Relaxed structures from a DFT study of a Si dangling bond (backed by three C) near the interface of SiO2 on 4H-SiC(11-20)

They can include metastable forms and reference structures, such as a clean host or a free molecule. Learned potentials proposed many of the starting structures, and made any amorphous part.

A reaction's end (C80H6O58Si106), relaxed in r2SCAN:
250
Lattice="10.6618 0 0 0 10.0772 0 0.455 0.5969 26.1351" pbc="T T T"
C 8.106 2.122 0.518
Si 2.807 0.163 0.615
C 2.827 2.087 0.581
C 6.42 9.527 0.612
Si 8.121 0.219 0.709
Si 4.573 5.199 0.721
C 4.554 7.087 0.66
C 10.051 7.23 0.736
Si 6.345 7.632 0.659
Si 1.023 2.642 0.768
Si 6.332 2.732 0.766
C 0.934 4.538 0.773
C 6.337 4.604 0.811
Si 9.921 5.361 0.779
C 1.088 9.522 0.75
Si 1.175 7.678 0.885
Si 9.023 2.737 2.133
Si 0.128 0.18 2.22
Si 5.45 0.158 2.159
Si 3.7 2.677 2.183
C 3.686 4.56 2.238
C 7.272 7.116 2.216
Si 3.72 7.722 2.249
Si 9.048 7.779 2.23
C 3.676 9.625 2.191
C 9.016 9.666 2.224
C 5.464 2.046 2.254
C 0.122 2.064 2.259
C 9.029 4.628 2.263
Si 1.913 5.171 2.284
Si 7.251 5.232 2.303
C 1.984 7.041 2.368
Si 2.803 0.175 3.745
C 2.796 2.067 3.736
C 8.136 2.096 3.715
C 6.359 9.624 3.721
Si 8.13 0.203 3.755
Si 1.014 2.688 3.792
Si 6.353 2.69 3.778
C 1.019 4.569 3.814
C 6.351 4.58 3.808
Si 4.58 5.207 3.78
Si 9.912 5.221 3.802
C 4.613 7.107 3.772
C 9.917 7.123 3.779
Si 1.038 7.727 3.82
Si 6.381 7.74 3.761
C 1.029 9.617 3.76
Si 0.136 0.175 5.306
Si 5.467 0.174 5.282
C 0.131 2.066 5.322
C 5.466 2.067 5.309
Si 3.687 2.69 5.289
Si 9.019 2.7 5.289
C 3.69 4.58 5.314
C 9.021 4.588 5.327
Si 1.915 5.21 5.336
Si 7.245 5.216 5.332
C 1.924 7.106 5.345
C 7.255 7.112 5.306
Si 3.702 7.731 5.307
Si 9.026 7.741 5.313
C 3.691 9.62 5.289
C 9.016 9.632 5.296
Si 2.801 0.174 6.836
Si 8.13 0.179 6.838
C 2.798 2.069 6.83
C 8.129 2.074 6.833
Si 6.351 2.693 6.848
C 4.587 7.108 6.841
Si 6.362 7.734 6.841
C 1.023 9.622 6.848
C 6.353 9.622 6.829
Si 1.02 2.693 6.86
C 1.025 4.581 6.869
C 6.356 4.583 6.863
Si 4.581 5.212 6.853
Si 9.912 5.216 6.859
C 9.916 7.113 6.85
Si 1.031 7.734 6.867
C 5.462 2.07 8.383
C 10.791 2.071 8.403
Si 3.684 2.691 8.373
Si 9.016 2.696 8.383
C 3.692 4.58 8.389
C 9.024 4.584 8.391
Si 1.917 5.213 8.403
Si 7.248 5.216 8.395
C 1.921 7.109 8.398
C 7.252 7.11 8.377
Si 3.697 7.731 8.377
Si 9.027 7.736 8.386
C 3.686 9.62 8.377
C 9.016 9.625 8.379
Si 5.463 10.252 8.378
Si 10.792 10.255 8.39
C 2.789 2.064 9.903
C 8.124 2.071 9.922
Si 1.015 2.694 9.95
Si 6.347 2.693 9.925
C 1.03 4.582 9.943
C 6.363 4.583 9.934
Si 4.587 5.21 9.926
Si 9.917 5.215 9.924
C 4.593 7.104 9.901
C 9.923 7.11 9.92
Si 1.033 7.735 9.931
Si 6.368 7.734 9.913
C 1.013 9.627 9.933
C 6.347 9.623 9.921
Si 2.792 10.249 9.92
Si 8.124 10.252 9.919
Si 3.673 2.686 11.432
C 7.278 7.113 11.442
Si 3.706 7.721 11.432
C 5.446 2.071 11.453
C 10.778 2.084 11.513
Si 9.006 2.695 11.465
C 3.699 4.569 11.461
C 9.035 4.584 11.458
Si 1.931 5.214 11.478
Si 7.257 5.215 11.471
C 1.932 7.108 11.459
Si 9.049 7.74 11.459
C 3.677 9.61 11.46
C 9.005 9.627 11.458
Si 5.444 10.257 11.465
Si 10.783 10.262 11.48
C 2.748 2.043 12.921
C 4.649 7.049 12.908
C 8.085 2.052 12.996
Si 6.327 2.685 13.001
C 6.378 4.571 13.028
Si 4.601 5.17 13.005
Si 9.95 5.231 12.975
C 9.959 7.115 13.001
Si 1.075 7.746 13.007
Si 6.383 7.76 12.955
C 1.006 9.623 13.017
C 6.287 9.647 13.014
Si 2.774 10.241 13.001
Si 8.07 10.231 12.992
Si 1.025 2.725 13.065
C 1.081 4.621 13.051
Si 3.582 2.615 14.443
Si 3.858 7.691 14.41
C 5.379 2.073 14.532
Si 8.974 2.727 14.451
C 9.036 4.606 14.489
Si 7.289 5.309 14.505
C 2.072 7.202 14.529
C 7.278 7.162 14.478
Si 9.026 7.708 14.521
C 3.717 9.534 14.512
C 8.987 9.562 14.461
Si 10.693 10.216 14.515
C 10.727 2.035 14.589
C 3.731 4.52 14.589
Si 1.994 5.324 14.597
Si 5.445 10.255 14.669
H 8.499 9.931 15.37
H 2.873 2.139 15.642
O 5.714 2.862 15.696
O 4.755 7.283 15.749
O 0.964 5.057 15.828
O 6.281 9.42 15.824
O 2.986 9.458 15.805
O 6.428 5.167 15.905
Si 10.018 5.312 15.92
O 9.704 6.924 15.851
O 0.517 9.441 15.876
O 8.475 2.322 15.979
O 0.359 2.429 15.995
Si 5.024 4.341 15.967
Si 6.321 7.774 15.966
Si 1.727 8.366 15.956
Si 9.708 2.798 16.948
O 4.578 1.01 17.043
H 3.891 10.407 17.043
O 9.615 4.419 17.228
O 4.353 4.558 17.41
O 6.947 7.458 17.44
O 1.631 7.58 17.356
H 5.281 0.67 17.605
O 9.711 2.053 18.348
Si 7.157 8.1 18.92
Si 4.54 4.282 18.982
Si 1.71 7.798 18.953
O 8.592 8.862 18.984
O 5.845 9.05 19.123
O 3.283 8.091 19.202
O 6.109 4.315 19.349
O 0.61 8.925 19.346
O 3.95 2.854 19.369
O 3.779 10.449 19.727
Si 9.316 2.107 19.91
O 3.755 5.379 19.853
O 1.396 6.489 19.861
Si 4.415 9.007 19.886
Si 9.819 9.205 20.008
O 7.76 2.449 20.12
O 7.162 7.083 20.171
Si 3.292 1.754 20.31
O 1.691 1.93 20.281
O 9.663 0.655 20.479
Si 6.873 3.688 20.633
O 10.164 3.202 20.736
Si 2.475 5.696 20.786
Si 0.985 2.959 21.31
O 7.75 4.852 21.314
O 1.775 4.367 21.359
O 9.721 8.388 21.39
O 4.634 8.577 21.419
Si 7.177 6.327 21.604
O 5.813 3.23 21.739
O 3.685 1.821 21.872
O 3.026 6.573 22.038
O 5.666 6.298 22.202
Si 4.423 7.315 22.408
Si 5.008 2.221 22.688
O 8.114 6.987 22.743
O 0.997 2.299 22.796
Si 8.986 8.344 22.822
O 5.899 0.924 22.987
O 7.987 9.572 23.128
Si 7.195 0.662 23.92
O 8.081 2.027 23.923
O 4.418 7.874 23.918
O 10.134 8.278 23.966
O 4.579 2.933 24.059
O 10.044 3.782 24.054
Si 0.859 3.136 24.169
O 2.234 4.014 24.331
O 7.593 4.564 24.431
Si 8.645 3.306 24.744
Si 3.645 3.678 25.127
Si 3.966 8.351 25.383
Si 10.305 8.983 25.404
O 6.478 10.475 25.379
O 4.31 5.113 25.536
Si 7.768 5.8 25.501
O 7.448 7.424 25.46
O 0.971 9.96 25.523
O 3.875 9.991 25.475
O 9.151 10.119 25.521
O 0.762 2.455 25.638
H 6.02 2.886 25.74
O 9.377 5.66 25.677
O 2.476 7.746 25.702
H 1.917 5.533 26.038

A reaction's end (C80H6O58Si106), relaxed in r2SCAN:
250
Lattice="10.6618 0 0 0 10.0772 0 0.455 0.5969 26.1351" pbc="T T T"
C 8.103 2.12 0.517
Si 2.803 0.163 0.619
C 2.821 2.084 0.585
C 6.418 9.525 0.61
Si 8.119 0.218 0.708
Si 4.57 5.193 0.713
C 4.551 7.083 0.655
C 10.049 7.228 0.735
Si 6.343 7.629 0.657
Si 1.017 2.64 0.765
Si 6.329 2.73 0.763
C 0.932 4.537 0.773
C 6.336 4.602 0.809
Si 9.92 5.359 0.779
C 1.085 9.52 0.753
Si 1.175 7.676 0.883
Si 9.019 2.736 2.132
Si 0.125 0.178 2.221
Si 5.447 0.157 2.157
Si 3.696 2.675 2.183
C 3.683 4.559 2.235
C 7.269 7.114 2.216
Si 3.718 7.719 2.247
Si 9.045 7.778 2.229
C 3.674 9.623 2.193
C 9.013 9.665 2.224
C 5.46 2.045 2.252
C 0.118 2.062 2.259
C 9.026 4.627 2.262
Si 1.91 5.169 2.284
Si 7.247 5.23 2.302
C 1.981 7.039 2.367
Si 2.8 0.174 3.747
C 2.792 2.066 3.74
C 8.132 2.095 3.716
C 6.355 9.623 3.721
Si 8.126 0.202 3.754
Si 1.011 2.687 3.792
Si 6.349 2.689 3.778
C 1.016 4.569 3.814
C 6.348 4.579 3.808
Si 4.576 5.206 3.778
Si 9.909 5.22 3.801
C 4.61 7.106 3.772
C 9.914 7.122 3.779
Si 1.034 7.726 3.82
Si 6.378 7.739 3.76
C 1.026 9.616 3.761
Si 0.132 0.175 5.306
Si 5.463 0.174 5.282
C 0.127 2.066 5.323
C 5.462 2.067 5.311
Si 3.683 2.69 5.294
Si 9.015 2.7 5.289
C 3.686 4.58 5.315
C 9.017 4.587 5.327
Si 1.911 5.21 5.336
Si 7.241 5.215 5.332
C 1.92 7.105 5.345
C 7.251 7.112 5.306
Si 3.698 7.731 5.307
Si 9.022 7.741 5.313
C 3.687 9.62 5.292
C 9.012 9.632 5.296
Si 2.797 0.174 6.839
Si 8.126 0.18 6.838
C 2.794 2.069 6.84
C 8.124 2.074 6.834
C 4.583 7.108 6.842
Si 6.358 7.734 6.841
C 1.019 9.622 6.849
C 6.349 9.623 6.83
Si 1.016 2.693 6.863
Si 6.346 2.694 6.851
C 1.021 4.581 6.869
C 6.352 4.583 6.863
Si 4.577 5.212 6.854
Si 9.909 5.217 6.859
C 9.912 7.113 6.85
Si 1.027 7.734 6.867
C 5.456 2.07 8.389
C 10.787 2.072 8.405
Si 3.679 2.692 8.386
Si 9.011 2.697 8.383
C 3.688 4.58 8.391
C 9.02 4.585 8.39
Si 1.914 5.213 8.404
Si 7.244 5.216 8.395
C 1.918 7.11 8.398
C 7.248 7.111 8.377
Si 3.693 7.732 8.377
Si 9.023 7.737 8.386
C 3.681 9.622 8.383
C 9.012 9.625 8.379
Si 5.458 10.253 8.377
Si 10.789 10.255 8.391
C 2.783 2.066 9.926
C 8.117 2.073 9.922
Si 6.34 2.695 9.931
C 1.028 4.584 9.944
C 6.358 4.584 9.934
Si 4.581 5.211 9.928
Si 9.915 5.216 9.922
C 4.588 7.106 9.902
C 9.921 7.111 9.919
Si 1.031 7.735 9.932
Si 6.364 7.734 9.913
C 1.01 9.627 9.932
C 6.342 9.624 9.919
Si 2.786 10.25 9.928
Si 8.121 10.254 9.918
Si 1.009 2.697 9.953
C 7.28 7.112 11.439
Si 3.702 7.725 11.433
C 5.433 2.074 11.467
C 10.776 2.083 11.513
Si 3.66 2.69 11.466
Si 9.004 2.698 11.462
C 3.694 4.571 11.466
C 9.036 4.585 11.455
Si 1.927 5.215 11.481
Si 7.259 5.215 11.466
C 1.928 7.109 11.461
Si 9.05 7.742 11.46
C 3.671 9.616 11.473
C 9.004 9.629 11.454
Si 5.437 10.26 11.457
Si 10.78 10.262 11.477
C 4.654 7.054 12.896
Si 6.386 7.754 12.948
C 2.742 2.049 12.999
C 8.07 2.056 12.981
Si 6.324 2.691 13.008
C 6.379 4.577 13.022
Si 4.608 5.184 12.998
Si 9.947 5.235 12.974
C 9.954 7.118 13.004
Si 1.073 7.745 13.013
C 0.995 9.623 13.013
C 6.299 9.641 12.989
Si 2.761 10.237 13.024
Si 8.079 10.237 12.988
Si 0.999 2.727 13.078
C 1.079 4.62 13.053
Si 8.921 2.748 14.445
Si 3.865 7.668 14.409
Si 3.626 2.673 14.48
C 9.023 4.62 14.477
Si 7.286 5.324 14.5
C 2.081 7.188 14.525
C 7.265 7.18 14.487
Si 9.021 7.711 14.528
C 3.725 9.506 14.516
C 8.977 9.563 14.466
Si 10.691 10.208 14.525
C 10.634 2.044 14.567
C 5.389 2.057 14.554
C 3.762 4.546 14.58
Si 1.998 5.316 14.601
Si 5.459 10.226 14.591
H 1.965 0.733 15.047
H 8.485 9.936 15.372
H 1.688 1.256 15.484
O 4.771 7.252 15.737
O 5.697 2.786 15.779
O 0.953 5.045 15.821
O 6.202 9.464 15.847
O 6.453 5.11 15.892
Si 10.008 5.311 15.914
O 9.691 6.919 15.852
O 0.504 9.341 15.852
O 3.088 9.379 15.874
O 8.395 2.354 15.967
O 10.927 2.424 15.985
O 3.092 2.481 16.032
Si 5.037 4.312 15.995
Si 6.305 7.81 15.974
Si 1.766 8.331 15.972
H 3.248 1.643 16.482
Si 9.623 2.812 16.946
O 9.579 4.431 17.221
O 4.422 4.641 17.441
O 1.65 7.533 17.36
O 6.956 7.491 17.431
O 9.627 2.068 18.346
Si 7.176 8.118 18.919
Si 4.581 4.273 18.992
Si 1.735 7.757 18.954
O 8.614 8.878 18.98
O 3.313 8.02 19.206
O 5.862 9.046 19.151
O 4.014 2.801 19.265
O 0.641 8.894 19.343
O 6.144 4.295 19.381
O 3.712 10.423 19.592
Si 4.407 9.012 19.848
Si 9.317 2.104 19.928
O 3.769 5.303 19.912
O 1.412 6.449 19.859
Si 9.85 9.2 20
O 7.214 7.073 20.147
Si 3.315 1.737 20.231
O 1.723 1.984 20.241
O 7.769 2.422 20.22
O 9.727 0.655 20.464
O 10.185 3.204 20.728
Si 6.886 3.684 20.683
Si 2.486 5.684 20.811
Si 1.004 2.964 21.308
O 1.772 4.378 21.418
O 7.756 4.859 21.35
O 9.74 8.393 21.386
O 4.586 8.648 21.411
Si 7.191 6.347 21.593
O 3.734 1.767 21.787
O 5.803 3.259 21.781
O 3.033 6.599 22.036
O 5.671 6.364 22.164
Si 4.42 7.368 22.388
Si 5.002 2.197 22.674
O 8.124 7 22.74
O 1.017 2.284 22.789
Si 9.002 8.351 22.816
O 5.909 0.915 22.98
O 8.006 9.58 23.123
Si 7.201 0.659 23.918
O 8.08 2.027 23.924
O 4.422 7.898 23.91
O 4.522 2.876 24.046
O 10.044 3.771 24.041
O 10.145 8.28 23.965
Si 0.86 3.126 24.161
O 2.224 4.018 24.339
O 7.594 4.563 24.431
Si 8.646 3.305 24.741
Si 3.636 3.664 25.124
Si 3.966 8.356 25.378
Si 10.306 8.983 25.404
O 6.479 10.469 25.374
O 4.321 5.093 25.526
Si 7.769 5.798 25.5
O 7.45 7.422 25.461
O 0.972 9.959 25.525
O 3.874 9.995 25.48
O 9.151 10.117 25.522
O 0.758 2.452 25.635
H 6.015 2.885 25.734
O 9.379 5.654 25.675
O 2.476 7.747 25.7
H 1.914 5.53 26.038

A reaction's end (C80H6O58Si106), relaxed in HSE06:
250
Lattice="10.6618 0 0 0 10.0772 0 0.455 0.5969 26.1351" pbc="T T T"
C 8.098 2.118 0.542
Si 2.799 0.155 0.626
C 2.825 2.082 0.593
C 6.41 9.525 0.623
Si 8.112 0.215 0.728
Si 4.57 5.198 0.745
C 4.549 7.083 0.676
C 10.049 7.227 0.749
Si 6.34 7.626 0.677
Si 1.023 2.64 0.778
Si 6.327 2.731 0.787
C 0.932 4.536 0.793
C 6.332 4.601 0.839
Si 9.919 5.358 0.801
C 1.077 9.518 0.754
Si 1.173 7.674 0.899
Si 9.019 2.731 2.144
Si 0.125 0.173 2.227
Si 5.447 0.15 2.169
Si 3.696 2.669 2.192
C 7.272 7.111 2.231
Si 9.047 7.775 2.24
C 3.672 9.62 2.2
C 9.014 9.661 2.238
C 5.459 2.038 2.27
C 0.118 2.057 2.268
C 3.683 4.553 2.256
C 9.027 4.622 2.28
Si 1.911 5.165 2.298
Si 7.251 5.228 2.321
Si 3.718 7.717 2.258
C 1.984 7.035 2.38
Si 2.8 0.169 3.749
C 2.792 2.06 3.744
C 8.133 2.089 3.725
C 6.357 9.617 3.729
Si 8.127 0.197 3.763
Si 1.012 2.681 3.797
Si 6.351 2.683 3.788
C 1.017 4.562 3.825
C 6.35 4.573 3.822
Si 4.579 5.201 3.789
Si 9.913 5.215 3.811
C 4.615 7.1 3.779
C 9.918 7.116 3.786
Si 1.037 7.721 3.827
Si 6.381 7.734 3.769
C 1.028 9.61 3.765
Si 0.135 0.168 5.306
Si 5.466 0.167 5.284
C 0.129 2.058 5.326
C 5.464 2.059 5.318
Si 3.686 2.683 5.291
Si 9.018 2.693 5.291
C 3.69 4.573 5.32
C 9.021 4.58 5.333
Si 1.917 5.203 5.339
Si 7.247 5.208 5.337
C 1.927 7.098 5.348
C 7.259 7.104 5.31
Si 3.703 7.724 5.307
Si 9.028 7.734 5.316
C 3.691 9.613 5.29
C 9.016 9.625 5.3
Si 2.802 0.166 6.831
Si 8.131 0.172 6.836
C 2.797 2.06 6.829
C 8.128 2.065 6.834
C 4.592 7.099 6.838
C 9.921 7.105 6.849
Si 6.365 7.726 6.839
C 1.025 9.614 6.845
C 6.356 9.615 6.827
Si 1.021 2.685 6.859
Si 6.352 2.685 6.852
C 1.027 4.573 6.87
C 6.358 4.574 6.865
Si 4.584 5.204 6.851
Si 9.916 5.209 6.858
Si 1.034 7.726 6.866
C 5.462 2.06 8.388
C 10.792 2.063 8.4
Si 3.686 2.682 8.366
Si 9.018 2.688 8.377
C 3.696 4.571 8.384
C 9.027 4.576 8.386
Si 1.922 5.204 8.398
Si 7.253 5.206 8.389
C 1.927 7.1 8.394
C 7.258 7.101 8.372
Si 3.702 7.722 8.368
Si 9.032 7.727 8.379
C 3.691 9.61 8.368
C 9.02 9.616 8.372
Si 5.465 10.243 8.368
Si 10.796 10.247 8.382
C 2.792 2.054 9.892
C 8.125 2.061 9.915
Si 1.019 2.686 9.941
Si 6.35 2.683 9.928
C 1.036 4.573 9.935
C 6.367 4.572 9.924
Si 4.593 5.2 9.915
Si 9.925 5.206 9.912
C 4.601 7.093 9.889
C 9.932 7.1 9.91
Si 1.04 7.726 9.923
Si 6.374 7.724 9.902
C 1.02 9.618 9.92
C 6.353 9.614 9.906
Si 2.798 10.239 9.904
Si 8.129 10.244 9.906
Si 3.675 2.675 11.418
Si 9.009 2.687 11.449
C 3.704 4.557 11.448
C 9.043 4.575 11.442
Si 7.266 5.203 11.45
C 7.291 7.099 11.427
Si 3.714 7.708 11.414
Si 9.06 7.731 11.444
C 3.687 9.598 11.439
C 9.016 9.617 11.439
Si 5.45 10.247 11.439
C 5.451 2.061 11.47
C 10.779 2.076 11.502
Si 1.939 5.205 11.465
C 1.94 7.099 11.451
Si 10.79 10.254 11.458
C 2.74 2.028 12.893
C 4.662 7.029 12.88
Si 6.395 7.733 12.935
C 8.092 2.041 12.98
Si 1.024 2.719 13.05
Si 6.339 2.681 13.023
C 1.091 4.617 13.037
C 6.388 4.564 13
Si 4.609 5.154 12.986
Si 9.961 5.227 12.952
C 9.966 7.109 12.985
Si 1.085 7.738 13
C 1.009 9.614 12.989
C 6.316 9.623 12.968
Si 2.775 10.226 12.968
Si 8.093 10.221 12.968
Si 3.584 2.598 14.402
Si 8.984 2.727 14.423
Si 3.872 7.672 14.377
C 8.995 9.551 14.447
C 9.047 4.606 14.457
Si 7.295 5.294 14.474
C 2.088 7.203 14.526
C 7.272 7.152 14.479
Si 9.03 7.695 14.505
C 3.731 9.515 14.456
Si 10.703 10.208 14.484
C 5.365 2.035 14.552
C 10.729 2.03 14.58
C 3.736 4.495 14.567
Si 2.003 5.322 14.582
Si 5.462 10.211 14.555
H 8.505 9.927 15.352
H 2.878 2.101 15.595
O 4.77 7.259 15.711
O 0.968 5.049 15.806
O 6.444 4.989 15.83
O 9.715 6.92 15.826
O 0.578 9.459 15.83
O 3.078 9.476 15.764
O 6.208 9.452 15.811
O 8.457 2.342 15.945
O 5.465 2.68 15.852
Si 10.026 5.314 15.89
O 0.337 2.416 15.977
Si 4.997 4.275 15.973
Si 6.307 7.806 15.952
Si 1.798 8.403 15.959
Si 9.68 2.814 16.923
H 2.893 0.68 17.179
O 9.605 4.429 17.192
H 1.557 1.351 17.427
O 4.369 4.619 17.4
O 6.964 7.445 17.392
O 1.7 7.648 17.368
O 2.295 0.941 17.886
O 9.73 2.073 18.318
Si 7.135 8.058 18.898
Si 4.512 4.373 18.984
Si 1.671 7.908 18.967
O 8.525 8.885 18.977
O 5.797 8.922 19.089
O 3.171 8.341 19.322
O 0.49 8.944 19.303
O 3.831 2.995 19.359
O 6.07 4.356 19.377
O 4.143 0.557 19.834
O 3.751 5.523 19.802
Si 9.32 2.146 19.882
O 1.389 6.574 19.854
Si 4.443 9.089 19.933
O 7.774 2.523 20.047
Si 9.737 9.236 20.004
O 7.2 7.039 20.141
Si 3.305 1.813 20.288
O 1.696 1.883 20.334
O 9.596 0.689 20.459
Si 6.871 3.713 20.627
O 10.193 3.218 20.704
Si 2.465 5.76 20.756
Si 1.009 2.98 21.298
O 1.79 4.397 21.281
O 7.749 4.859 21.332
O 9.668 8.448 21.401
O 4.648 8.604 21.454
Si 7.175 6.336 21.596
O 5.856 3.212 21.747
O 3.649 1.962 21.875
O 3.02 6.594 22.036
O 5.661 6.316 22.182
Si 4.418 7.329 22.41
Si 4.989 2.259 22.692
O 8.093 7.012 22.739
O 0.989 2.366 22.799
Si 8.951 8.374 22.836
O 5.848 0.947 23.029
O 7.942 9.585 23.168
Si 7.151 0.679 23.946
O 4.407 7.855 23.935
O 8.055 2.03 23.96
O 10.107 8.299 23.974
O 4.584 2.978 24.07
O 10.025 3.784 24.092
Si 0.849 3.162 24.186
O 2.223 4.037 24.365
O 7.584 4.563 24.469
Si 8.63 3.303 24.775
Si 3.639 3.69 25.143
Si 3.958 8.34 25.394
Si 10.296 8.985 25.417
O 6.466 10.483 25.415
Si 7.764 5.794 25.533
O 7.441 7.413 25.487
O 0.964 9.954 25.548
O 3.866 9.977 25.493
O 9.147 10.118 25.549
O 0.766 2.461 25.647
O 4.301 5.117 25.569
O 9.371 5.656 25.707
O 2.469 7.741 25.72
H 6.011 2.894 25.759
H 1.912 5.533 26.058

A reaction's end (C80H6O58Si106), relaxed in HSE06:
250
Lattice="10.6618 0 0 0 10.0772 0 0.455 0.5969 26.1351" pbc="T T T"
C 8.101 2.117 0.541
Si 2.796 0.153 0.633
C 2.819 2.076 0.6
C 6.413 9.522 0.616
Si 8.115 0.212 0.728
Si 4.569 5.188 0.734
C 4.546 7.076 0.664
Si 6.339 7.623 0.672
Si 1.018 2.636 0.778
Si 6.328 2.728 0.781
C 0.931 4.532 0.791
C 6.333 4.598 0.835
Si 9.92 5.354 0.802
C 10.048 7.223 0.751
C 1.076 9.515 0.759
Si 1.172 7.672 0.902
Si 9.017 2.73 2.148
Si 5.446 0.149 2.165
Si 0.124 0.172 2.231
Si 3.694 2.667 2.195
C 7.269 7.109 2.228
Si 9.044 7.773 2.242
C 3.672 9.617 2.201
C 9.012 9.659 2.238
C 5.457 2.037 2.265
C 0.115 2.056 2.268
C 3.682 4.552 2.251
C 9.025 4.621 2.281
Si 1.91 5.162 2.298
Si 7.248 5.226 2.321
Si 3.717 7.713 2.255
C 1.982 7.032 2.381
C 2.79 2.06 3.746
C 8.13 2.089 3.725
C 6.354 9.617 3.726
Si 2.799 0.168 3.752
Si 8.125 0.197 3.763
Si 1.01 2.68 3.799
Si 6.348 2.683 3.786
C 1.015 4.562 3.825
C 6.347 4.573 3.82
Si 4.576 5.2 3.788
Si 9.91 5.215 3.813
C 4.612 7.1 3.778
C 9.915 7.116 3.787
Si 1.035 7.721 3.829
Si 6.378 7.733 3.768
C 1.026 9.61 3.767
Si 0.132 0.17 5.309
Si 5.462 0.169 5.283
C 0.126 2.06 5.328
C 5.46 2.061 5.315
Si 3.682 2.684 5.296
Si 9.015 2.695 5.293
C 3.686 4.574 5.321
C 9.018 4.582 5.334
Si 1.913 5.204 5.342
Si 7.242 5.21 5.338
C 1.923 7.1 5.35
C 7.254 7.106 5.309
Si 3.699 7.725 5.309
Si 9.024 7.736 5.317
C 3.687 9.614 5.293
C 9.012 9.626 5.3
Si 2.797 0.169 6.836
Si 8.126 0.175 6.837
C 2.793 2.063 6.837
C 8.124 2.068 6.834
C 4.586 7.102 6.84
Si 6.36 7.729 6.84
C 1.02 9.618 6.848
C 6.351 9.617 6.826
Si 1.016 2.688 6.864
Si 6.347 2.688 6.851
C 1.023 4.576 6.872
C 6.353 4.577 6.866
Si 4.579 5.207 6.856
Si 9.911 5.212 6.861
C 9.916 7.108 6.85
Si 1.03 7.729 6.868
C 5.457 2.065 8.384
C 10.788 2.068 8.404
Si 3.68 2.687 8.38
Si 9.013 2.693 8.378
C 3.69 4.575 8.391
C 9.022 4.581 8.388
Si 1.917 5.209 8.403
Si 7.247 5.211 8.392
C 1.921 7.105 8.396
C 7.252 7.106 8.372
Si 3.696 7.726 8.372
Si 9.026 7.732 8.381
C 3.684 9.616 8.374
C 9.014 9.621 8.372
Si 5.46 10.248 8.368
Si 10.79 10.252 8.385
C 2.785 2.061 9.912
C 8.119 2.069 9.913
Si 6.342 2.69 9.922
C 1.031 4.58 9.939
C 6.36 4.579 9.928
Si 4.584 5.204 9.927
Si 9.92 5.213 9.915
C 4.593 7.099 9.894
C 9.925 7.107 9.911
Si 1.033 7.733 9.925
Si 6.367 7.73 9.903
C 1.014 9.624 9.923
C 6.346 9.62 9.905
Si 2.789 10.246 9.913
Si 8.123 10.252 9.906
Si 1.014 2.693 9.951
Si 9.011 2.696 11.446
C 9.038 4.584 11.444
C 7.284 7.108 11.426
Si 3.704 7.715 11.42
Si 9.053 7.74 11.446
C 3.676 9.607 11.45
C 9.01 9.626 11.437
Si 5.44 10.256 11.436
C 5.437 2.069 11.454
C 10.781 2.085 11.511
Si 3.661 2.681 11.451
C 3.695 4.564 11.464
Si 1.929 5.214 11.475
Si 7.262 5.212 11.454
C 1.93 7.108 11.451
Si 10.784 10.264 11.462
C 4.653 7.037 12.884
Si 6.382 7.746 12.928
C 2.74 2.037 12.961
C 8.081 2.053 12.958
Si 6.334 2.689 12.988
C 1.076 4.635 13.042
C 6.386 4.573 13.005
Si 4.606 5.157 13.004
Si 9.951 5.24 12.958
C 9.955 7.122 12.992
Si 1.076 7.747 13
C 0.998 9.624 12.997
C 6.308 9.633 12.96
Si 2.766 10.236 12.986
Si 8.083 10.234 12.96
Si 1.006 2.727 13.086
Si 8.928 2.746 14.421
Si 3.872 7.682 14.381
C 8.974 9.56 14.445
C 5.414 2.054 14.515
Si 3.618 2.58 14.48
C 9.032 4.626 14.462
Si 7.285 5.321 14.48
C 2.089 7.218 14.516
C 7.251 7.176 14.47
Si 9.002 7.714 14.501
C 3.734 9.524 14.469
Si 10.678 10.209 14.487
C 10.637 2.014 14.586
C 3.763 4.504 14.594
Si 1.994 5.332 14.611
Si 5.472 10.233 14.55
H 1.771 3.403 14.823
H 8.483 9.942 15.347
H 1.59 3.171 15.525
O 4.759 7.282 15.725
O 5.653 2.756 15.755
O 9.643 6.957 15.848
O 0.579 9.477 15.834
O 3.078 9.473 15.79
O 6.208 9.474 15.81
O 3.084 1.998 15.912
O 8.362 2.38 15.934
O 6.456 5.092 15.87
O 0.927 5.193 15.852
Si 9.979 5.355 15.906
Si 1.782 8.402 15.939
O 10.872 2.381 15.997
Si 5.048 4.289 15.969
Si 6.298 7.827 15.955
H 3.091 1.043 16.104
Si 9.565 2.833 16.935
O 9.555 4.451 17.197
O 1.67 7.636 17.34
O 4.414 4.566 17.415
O 6.938 7.518 17.418
O 9.552 2.107 18.337
Si 1.725 7.8 18.941
Si 7.16 8.127 18.913
Si 4.568 4.267 18.982
O 8.598 8.883 18.986
O 3.297 8.048 19.225
O 5.849 9.049 19.16
O 4.004 2.816 19.315
O 0.617 8.913 19.342
O 6.125 4.306 19.388
O 3.714 10.441 19.609
O 1.398 6.473 19.814
Si 9.289 2.129 19.926
O 3.745 5.331 19.851
Si 4.398 9.031 19.862
Si 9.832 9.22 20
O 7.202 7.073 20.129
O 7.75 2.444 20.247
Si 3.306 1.743 20.259
O 1.716 1.988 20.265
O 9.705 0.679 20.439
O 10.177 3.22 20.711
Si 6.86 3.702 20.697
Si 2.474 5.708 20.764
Si 0.993 2.992 21.302
O 1.761 4.406 21.377
O 7.728 4.878 21.358
O 9.737 8.438 21.4
O 4.573 8.67 21.424
Si 7.176 6.371 21.585
O 3.73 1.76 21.813
O 5.781 3.274 21.794
O 3.024 6.612 21.994
O 5.66 6.394 22.158
Si 4.399 7.381 22.384
Si 4.995 2.207 22.692
O 8.113 7.03 22.721
O 1.007 2.334 22.79
Si 8.996 8.373 22.825
O 5.919 0.942 23.006
O 8.003 9.597 23.148
Si 7.205 0.674 23.945
O 4.381 7.887 23.913
O 8.091 2.032 23.961
O 10.133 8.287 23.979
O 4.514 2.882 24.063
O 10.042 3.782 24.076
Si 0.859 3.147 24.176
O 2.223 4.031 24.364
O 7.595 4.561 24.465
Si 8.65 3.31 24.777
Si 3.633 3.664 25.145
Si 3.953 8.347 25.389
Si 10.301 8.979 25.421
O 6.486 10.476 25.399
Si 7.767 5.791 25.532
O 7.445 7.409 25.483
O 3.868 9.983 25.497
O 9.147 10.11 25.545
O 0.766 2.455 25.642
O 4.321 5.086 25.552
O 0.963 9.954 25.553
H 6.014 2.89 25.749
O 9.375 5.647 25.706
O 2.467 7.743 25.72
H 1.91 5.528 26.056
